Calculated properties

formula, symmetry, case, theory, remark, total magnetic moment per cell [Bohr magnetons], largest atomic spin magnetic moment [Bohr magnetons]
Mg2 O4 Zr1, "I41/amd, #141", "sodium substituting for magnesium, on 1 of 8 sublattice sites", PBEsol, -, 0.998, 0.121
Bi2 Cl2 Mg1 Mn1 S4, "C2/m, #12", "neutral native chlorine interstitial, 30-atom supercell", r2SCAN+rVV10, not the ground state, 14, 4.405